DFT results

Calculations on interstitial B paired with Ti substituting for Cu in copper (Cu) (Fm-3m) (108-site supercell, 2.59 Å apart, sharing 3 host neighbours, B beside 6 Cu) with r2SCAN yield a minimum B-Cu distance of 1.93 Å.